Simulation summary

| crystal | symmetry | system | theory | remark | ⁹¹Zr quadrupole coupling constant C_Q [MHz] |
|---|---|---|---|---|---|
| ordered Hf0.5Zr0.5O2 | Pc, monoclinic | Ti_Hf–C_O pair, polar orthorhombic phase, Hf and Zr in alternate (001) planes, charge +1, spin 1/2, on the O site with 2 Hf and 1 Zr at a mean 2.11 Å, about C1 symmetry, nucleus: Zr with 6 O at 2.03 to 2.28 Å and 1 C at 2.59 Å, 2.59 Å from the atom with the most spin | PBEsol on HSE06 geometries | not checked against measurements; this charge is never the stable one | -50.5 |
| monoclinic zirconia | - | Si_Zr–Cl_O pair, charge 0, spin 1/2, on the O site with 3 Zr at a mean 2.09 Å, about C1 symmetry, nucleus: Zr with 7 O at 2.05 to 2.32 Å, 5.65 Å from the atom with the most spin | r²SCAN on HSE06 geometries | not checked against measurements; this charge is never the stable one | -25.6 |